Ni2Al3 (P-3m1), C trapped at a vacancy of Ni, C next to 4 Al
functional: r2SCAN meta-GGA
d_min(C-Al): 1.96 Å
distance from C to the nearest ideal Ni lattice site (vacant): 0.69 Å

interstitial C at the asymmetric 31° grain boundary (-5 -3 4)/(-3 2 1) in θ-CuAl2, site ranked 13 of 95 from the most stable by a learned potential, 0.91 solute atoms per nm²
functional: r2SCAN meta-GGA
closest C-Al approach: 2.00 Å
C solute Voronoi volume: 9.4 Å3